According to LDA, Cu₂Ga₂Se₂TeS (C2) has a bulk modulus B0 of 75 GPa.